r²SCAN gives cubic Y-Pt-Ag compound YPt₄Ag (F-43m, No. 216) a density of states within about 0.2 eV of the Fermi level of 0.716 states/eV per atom, a Drude plasma energy (mean over directions) of 5.056 eV and a resistivity times mean free path, ρλ (mean over directions) of 10.42 10⁻¹⁶ Ω m².

HSE12s predicts that trigonal Pt-Pd compound PtPd₂ (P-3m1, No. 164) (+3% biaxial strain in the (0001) plane) has a density of states within about 0.2 eV of the Fermi level of 1.082 states/eV per atom, a mean Fermi velocity of 4.288 10⁵ m/s, an energy relative to the unstrained cell of 18.17 meV/atom and a mean in-plane stress, positive in tension of 6.145 GPa.